HSE run on anatase TiO2 [I41/amd] finished: calculated Eg^dir = 3.965 eV [observed: smallest direct gap 3.5 eV (anatase)]